First-principles data

| formula | space group | system | functional | CBM depth below vacuum [eV] |
|---|---|---|---|---|
| rhombohedral InScO$_{3}$(0001) slab | R$\bar{3}$ | film 14.2 angstroms in thickness | hybrid DFT (HSE06) | 2.5 |